formula	space group	case	functional	remark	conduction-band effective mass [mₑ]
MgIn2S4	R-3m	-	GGA-PBEsol	-	0.18
HfAg₃NaS₄	Ima2	-	r²SCAN	-	0.46
Sn₂SrSe₃	Immm	-	mBJ	-	0.20
Bi₂OS₂	P4/nmm	at 2 GPa	vdW-DF-cx	-	0.22
C₄H₁₆Cl₆N₂Pt	Immm	uniaxial [100] strain of -1.6%	mBEEF	doubtful	1.63
Li2Ti7Nb6O30	P3	-3% uniaxial strain along [1-100]	LAK	-	2.88
KSrAs	P4/nmm	on the lattice of KSrSb	r²SCAN	-	0.22
NiKO₆I	P312	uniaxial [0001] strain of -1.2%	r²SCAN	doubtful	3.65
magnesium metasilicate post-perovskite	-	-	r²SCAN	-	0.39
ScSbSe₃	-	two-dimensional crystal, -0.8% in-plane biaxial strain	r²SCAN	-	0.26
AuCs₂I₃Br₂	P-1	-	GGA-PBEsol	doubtful: the gap is so narrow that the bands may be inverted	0.07
HgCd₃S₄	Amm2	-	GGA-PBEsol	-	0.09